crystal	symmetry	theory	remark	excess enthalpy over a mechanical mixture of Cmmm VSnO4 and Cmmm TiSnO4 [meV/atom]
TiVSn2O8	No. 71	PBEsol+U	doubtful: it includes the strain energy of another functional's geometry	5.710